DFT results

formula	symmetry	functional	result
Pb4PdSe4	P-43m	r²SCAN+rVV10	mean atomic volume 27.4 Å^3/atom
Na1 P1 Sn1	R3m, rhombohedral	DD-r²SCANH with spin-orbit coupling	lowest direct band-to-band transition energy minus band gap in DD-r2SCANH 1.01 eV
Hg1 Ra1 S1 Te1	Cmc21, orthorhombic	r²SCAN with independent particles and vdW-DF-cx's gap, where absorption reaches 1 per μm	photon energy at which the absorption coefficient reaches 1 μm⁻¹ 0.74 eV
K3TaO4	Pmn21	r²SCAN	ε_s 4.9
sodium bismuth sulfide (NaBiS2)	Cccm, orthorhombic	r²SCAN+rVV10	magnetization M 0.00 μB/atom
Ir1 N3 Sr2	Immm, orthorhombic	r²SCAN, from the Fermi surface	average Drude plasma frequency 3.44 eV
β-YbPdSn	-	r²SCAN	magnetization M 0.00 μB/atom
Ba4PtP2	P4/mmm	GGA-PBEsol	E_f -0.88 eV atom⁻¹
C3 Ta4	Pm-3m, cubic	r²SCAN	magnetization M 0.00 μB/atom
Be1 Pt1 Sc1	Cmcm, orthorhombic	r²SCAN	mean atomic volume 15.4 Å^3/atom
Pd1 Se1 Sn1	Pca21, orthorhombic	r²SCAN+rVV10	ρ 8.08 g/cc; energy relative to competing phases -43 meV atom⁻¹; cohesive energy of the solid 4.08 eV atom⁻¹; DOS(E_F) 0.05 per eV per atom
Cu3 Nb1 S2 Se2	F-43m, cubic	r²SCAN+rVV10	E_f -0.63 eV atom⁻¹
Br6 Cs2 Sb1	Fm-3m, cubic	r²SCAN+rVV10	theoretical E_g 0.00 eV
ordered Sn0.5Ge0.5S	Pmn21, orthorhombic	HSE	theoretical E_g 1.30 eV
YInS2	R-3m	HSE	theoretical E_g 1.50 eV
Ru2 Sb1 Sc1	Fm-3m, cubic	r²SCAN	ρ 9.59 g/cc; energy relative to competing phases -97 meV atom⁻¹; cohesive energy of the solid 5.45 eV atom⁻¹; DOS(E_F) 0.04 per eV per atom
LiSbP2Se6	R-3	r²SCAN	electronic part of the relative permittivity (ε_el) 7.80; min ω_opt(Γ) 16 cm^-1; highest Γ-point phonon frequency including LO–TO splitting 479 cm^-1
Li2 Mg1 O4 Ti1	C2, monoclinic	r²SCAN, of the electrons alone, at long wavelengths	refraction index 2.076; double refraction 0.036
Ta2N3	Cmcm	r²SCAN	magnetization M 0.00 μB/atom
S1 Se1 Te1 Y1	Cmcm, orthorhombic	r²SCAN+rVV10	mean atomic volume 24.2 Å^3/atom
BaBeAlI7	P21	r²SCAN+rVV10	mean atomic volume 43.3 Å^3/atom
NbRh6Si4	P-6m2	r²SCAN	magnetization M 0.00 μB/atom
I1 P1 Zr1	R-3m, rhombohedral	r²SCAN, averaged at 300 K	mean hole effective mass m_h* 0.56 m_0
Cu2 Na1 P2	I4/mmm, tetragonal	GGA-PBE	ρ 4.59 g/cc; energy relative to competing phases -66 meV atom⁻¹; cohesive energy of the solid 3.32 eV atom⁻¹; DOS(E_F) 0.22 per eV per atom